Simulation summary

Task: estimate the derived from r²SCAN and from AFQMC on cohesion (with the RPA's size correction) result for Mg2NbN3 (C2/c).
Answer: AFQMC cohesive energy per unit volume 0.436 eV/Å³

Q: What does derived from r²SCAN and from AFQMC on cohesion (with the RPA's size correction) give for calcite-type scandium borate?
A: The AFQMC cohesive energy per unit volume is 0.696 eV/Å³.

Q: What does derived from r²SCAN and from AFQMC on cohesion (with the RPA's size correction) give for LiSi2N3 (Cmc21)?
A: The AFQMC cohesive energy per unit volume is 0.580 eV/Å³.

Q: What does derived from r²SCAN and from AFQMC on cohesion (with the RPA's size correction) give for MgCdSi2P4 (I-4)?
A: The AFQMC cohesive energy per unit volume is 0.175 eV/Å³.

Q: What does derived from r²SCAN and from AFQMC on cohesion (with the RPA's size correction) give for ScB3O6 (C2)?
A: The AFQMC cohesive energy per unit volume is 0.588 eV/Å³.

Task: estimate the derived from r²SCAN and from AFQMC on cohesion (with the RPA's size correction) result for MgB2O4 (C2/c).
Answer: AFQMC cohesive energy per unit volume 0.807 eV/Å³

Q: What does derived from r²SCAN and from AFQMC on cohesion (with the RPA's size correction) give for MgZnSi2P4 (I-4)?
A: The AFQMC cohesive energy per unit volume is 0.189 eV/Å³.

Task: estimate the derived from r²SCAN and from AFQMC on cohesion (with the RPA's size correction) result for Mg2AsN3 (Cmc21).
Answer: AFQMC cohesive energy per unit volume 0.346 eV/Å³

Task: estimate the derived from r²SCAN and from AFQMC on cohesion (with the RPA's size correction) result for CaAl2O4 (P21/m).
Answer: AFQMC cohesive energy per unit volume 0.601 eV/Å³

Q: What does derived from r²SCAN and from AFQMC on cohesion (with the RPA's size correction) give for Zn2AlO2N (Cmc21)?
A: The AFQMC cohesive energy per unit volume is 0.401 eV/Å³.